DFT results

According to HSE06, a lanthanum–silicon defect pair (La_Zr–Si_Zr) in monoclinic zirconium dioxide (charge 0, spin 1/2, about C1 symmetry, nucleus: Zr with 7 O at 2.06 to 2.28 Å, 2.19 Å from the atom with the most spin) (remark: a lower, rearranged state exists; the isotropic part lacks core polarization) has an axial ⁹¹Zr hyperfine coupling b (A∥ = a + 2b) of -1.43 MHz. According to DD-PBE0 on HSE06 geometries, a magnesium–titanium defect pair (Mg_Hf–Ti_Hf) in ordered Hf0.5Zr0.5O2 in Pc (polar orthorhombic phase, Hf and Zr in alternate (001) planes, charge -1, spin 1/2, about C1 symmetry, nucleus: Zr with 7 O at 2.03 to 2.29 Å, 2.29 Å from the atom with the most spin) (remark: this charge is never the stable one; the isotropic part lacks core polarization) has an axial ⁹¹Zr hyperfine coupling b (A∥ = a + 2b) of -0.20 MHz. At the HSE06 level, an yttrium–zirconium defect pair (Y_Al–Zr_Al) in α-aluminum oxide in R-3c (charge 0, spin 1/2, about C3 symmetry, nucleus: Zr with 6 O at 2.05 to 2.16 Å, part of the defect and with the most spin) (remark: hardly checked against measurements for such a metal; the orbital term is left out, and may be large; the isotropic part lacks core polarization) shows an axial ⁹¹Zr hyperfine coupling b (A∥ = a + 2b) of -16.8 MHz. At the PBEsol on HSE06 geometries level, F on O's site in ZrSiO4 in I41/amd (charge 0, spin 1/2, about Cs symmetry, nucleus: Zr with 7 O at 2.12 to 2.34 Å, with the most spin) (remark: hardly checked against measurements for such a metal; this charge is never the stable one; the orbital term is left out, and may be large; the isotropic part lacks core polarization) shows an axial ⁹¹Zr hyperfine coupling b (A∥ = a + 2b) of 18.1 MHz.